Computed values

formula & space group & theory & ΔG(*OH) [eV] & O₂ evolution overvoltage [V] & free energy change from *OH to *O [eV] & abs(ΔG_O* − ΔG_OH* − 1.6 eV) [eV] \\
\hline
K$_3$V$_3$O$_8$ & P$\bar{3}$m1 & r²SCAN+U & 0.00 & 1.80 & 0.31 & 1.29 \\